SnZnSSe (R3m), sheet, 2 layers; rVV10; calculated smallest direct gap: 1.433 eV
hexagonal MnB2 (P6/mmm), neutral N interstitial (N_i), 24-atom cell; DFT-r2SCAN; DOS within ~0.4 eV of EF: 0.310 states/eV per atom; spin polarization P close to the Fermi level: -8.01 %; net magnetic moment of the simulation cell (spin only): 0.208 μ_B; largest single-site spin moment (m_max): 2.738 μ_B
trigonal ordered Sn0.25Si0.75 (P3m1), neutral missing Sn atom (v_Sn), 36-atom cell, Sn-rich; DFT (LDA) (remark: doubtful: it includes the strain energy of another functional's geometry); E_form: 2.59 eV
rhombohedral MgLu2 (R32); DFT-PBE; DOS within ~0.4 eV of EF: 1.290 states/eV per atom
rhombohedral ordered Sn0.25Si0.75C (R3m); DFT-r2SCAN; electron effective mass m*: 0.31 m₀
rhombohedral BiSbSe3 (R3m), isolated sheet, 1 layer; PET-MAD-S 1.6+D3(BJ) (machine-learned potential); energy of cleavage: 0.36 J/m^2
tetragonal Ni2Cu (I4/mmm), (1 0 0) face, 6.2 Å film; DFT-PBEsol; DOS within ~0.2 eV of EF: 1.447 states/eV per atom; spin polarization P close to the Fermi level: -71.05 %; largest single-site spin moment (m_max): 0.680 μ_B
tetragonal ZrAs2S6 (P4_2/m); DFT-PBE (remark: doubtful); static dielectric constant κ: 14.0
trigonal TiSi5C6 (P3m1); DFT-PBE; unit-cell edge length a: 3.138 Å; unit-cell edge length c: 15.48 Å
hexagonal YMn6SnSi3Ge2 (P-6m2); DFT-PBEsol; DOS within ~0.4 eV of EF: 0.591 states/eV per atom; spin polarization P close to the Fermi level: 12.72 %; largest single-site spin moment (m_max): 1.943 μ_B
t-HfO2, (1 0 0) face, 3.5 Å film; PBE0@PBE; EA: 1.14 eV [measured: HfO2 (phase not stated): electron affinity = 2.5 eV]
orthorhombic Sc2Co2SnSi (Fmm2); DFT (LDA); DOS within ~0.4 eV of EF: 0.939 states/eV per atom; largest single-site spin moment (m_max): 0.000 μ_B
orthorhombic ordered Ga0.5Al0.5As (Pmn2_1); DFT-HSE06; calculated smallest direct gap: 1.737 eV
rhombohedral NiO8ICl (R3), isolated sheet, 2 layers; PBE0; total magnetic moment per atom: 0.18 μB/atom
gamma-GaSe (R3m), isolated sheet, 2 layers; vdW-DF-cx; mh* (harmonic average over directions): 2.972 m₀
tetragonal HfZr2TiO8 (I-4), Lu incorporated on the Zr sublattice (Lu_Zr) (8-fold site), 25% Lu; DFT-r2SCAN (remark: doubtful); net magnetic moment of the simulation cell (spin only): 1 μ_B
monoclinic In4AlP4As (Cm); PET-OMat-S+D3(BJ) (machine-learned potential); polycrystalline shear modulus in the Voigt-Reuss-Hill approximation: 32.29 GPa; aggregate Young's modulus Y (VRH): 83.29 GPa; highest Γ-point phonon frequency of the simulation cell: 420.4 cm^-1; Hill-averaged Poisson ratio: 0.290; Vickers hardness HV from an empirical formula: 4.876 GPa; longitudinal sound velocity vl (polycrystalline): 4.884 km s⁻¹
Ge5Si (Imm2), (010) surface, 18.2 Å film, hydrogen-capped; HSE03; calculated band-gap energy: 0.97 eV
Na2MgS2 (P-4m2); DFT-PBEsol; highest Γ-point phonon frequency of the simulation cell: 333.6 cm^-1
tetragonal AlVO4 (I-4m2), (1 0 0) face, 5.5 Å film; DFT-PBE; E_surf: 0.57 J/m^2
rhombohedral CdInAlO4 (R3m), Hg incorporated on the In sublattice (Hg_In), under +1.5% of biaxial strain in the (0001) plane (on the ordered crystal's own axes), 1 in 4; DFT-r2SCAN (remark: doubtful: it includes the strain energy of another functional's geometry); substitution energy: 5.06 eV
trigonal Al4PAs2Sb (P3m1), (11-20) face, 6.1 Å film; PBE0@PBE; E_vac − E_VBM: 5.93 eV
monoclinic BeBr2 (C2/c), B incorporated on the Be sublattice (B_Be), 1 in 10; PET-OMat-S (machine-learned potential) (remark: doubtful: it includes the strain energy of another functional's geometry); substitution energy: 4.54 eV
monoclinic Co2CuAu3In6 (P2/m); DFT-PBEsol; DOS within ~0.4 eV of EF: 0.497 states/eV per atom; spin polarization P close to the Fermi level: -23.09 %; largest single-site spin moment (m_max): 0.782 μ_B; ΔE_mix vs. Cmmm CoAuIn2 and Cmmm CuAuIn2: -8.189 meV per atom